DFT results

PBE gives a (001)-oriented surface of orthorhombic TiSe (titanium(II) selenide) (Pnma) (12.5 Å thick film) (remark: doubtful: this method may have relaxed the cell to another structure than the given one) a surface energy γ of 1.08 J m-2.
r2SCAN+rVV10 gives a neutral Se antisite on the W site in trigonal Se1 Te1 W1 (P$\bar{3}$m1) (24-site supercell) a theoretical electronic gap between occupied and empty levels of 0.000 eV.
HSE06@PBE gives a (11$\bar{2}$0)-oriented surface of trigonal S1 Se1 Zn2 (P3m1) (7.9 Å thick film) an electron affinity (EA) of 3.42 eV.
PBEsol predicts that neutral C at an interstitial site in hexagonal Mo3 Te3 Tl1 (P6$_3$/m) (28-site supercell) (remark: doubtful: the moment doesn't fit the electron count, so bands are partly filled on this k-mesh) has a theoretical electronic gap between occupied and empty levels of 0.000 eV.